Simulation summary

crystal, space group, system, functional, remark, result
CdNaRbTe2, "I-4m2, No. 119", -, LDA, -, hole mass (harmonic mean over directions) 0.641 m_e
Bi4S7Sn, "P-3m1, No. 164", -, vdW-DF2, -, lowest optical phonon at the zone centre (negative if imaginary) 15.81 cm⁻¹
OSn2, "P-3m1, No. 164", -, MS-B86bl, -, formation energy -0.38 eV/atom
N4WZn3, "I-42m, No. 121", -, PET-MAD-S 1.6 (machine-learned potential), -, volume 12.1 Å³/atom
Al3Fe4, "I4/mmm, No. 139", -, PBEsol, -, formation energy -0.22 eV/atom
ordered NaBr0.5Cl0.5, "P4/nmm, No. 129", 2/2 SL, PBEsol, -, volume 24.0 Å³/atom
Au2CaSrZn, "Imm2, No. 44", under uniaxial strain of +1% in the [001] direction, r²SCAN, -, volume 24.6 Å³/atom
CuPtTi, "P6_3/mmc, No. 194", -, HSE06, -, computed band gap 0.00 eV
PdTi, "P4/nmm, No. 129", -, HSE06, -, mean Fermi velocity 3.760 10⁵ m/s
RbIBr2, P63/mmc, -, BEEF-vdW, doubtful: it relaxed to a cell whose proportions differ from the given one's by over 8%, electron effective mass 0.73 m_e
Cd4MnSe2Te3, Imm2, -, PBEsol, not the ground state, formation energy -0.35 eV/atom
O2Sc2Se, "P-3m1, No. 164", -, r²SCAN, -, elastic constant C13 88.91 GPa; elastic constant C33 244.7 GPa; elastic constant C44 91.17 GPa; Poisson's ratio (Hill average) 0.265; longitudinal speed of sound in a polycrystal 7.168 km/s; transverse speed of sound in a polycrystal 4.056 km/s